DFT results

Calculations on PdTeI2 (space group P-1) with r²SCAN+SOC (remark: The undoped crystal's own electrons and holes change the coefficient by 10 μV/K or more up to 10¹⁸ per cm³ at 300 K, up to 10²⁰ at 600 K and up to 10²⁰ at 900 K, and the second set's often at heavier doping and lower temperature too. Those values, of which some even have their sign reversed, hang on the gap, and on giving electrons and holes the same relaxation time. r2SCAN usually makes a gap too narrow. HSE06 gives these bands a gap of 0.49 eV) yield a undoped Seebeck coefficient (best conducting, 300 K) of -144 μV/K, a undoped Seebeck coefficient (best conducting, 600 K) of -70 μV/K, a undoped Seebeck coefficient (best conducting, 900 K) of -52 μV/K, a undoped Seebeck coefficient (second, 300 K) of -184 μV/K, a undoped Seebeck coefficient (second, 600 K) of -132 μV/K and a undoped Seebeck coefficient (second, 900 K) of -115 μV/K.